Calculated properties

When the zircon-type HoVO4 (100) surface is calculated with band alignment (HSE06, as a correction to r2SCAN+rVV10) (remark: 4f levels left out), the lowest barrier to carrier injection from silicon with the HSE06 hybrid functional is 0.08 eV, the HSE06 hole injection barrier from silicon at the most stable surface is 3.27 eV and the HSE06 conduction band offset at the most stable surface relative to Si is 0.08 eV.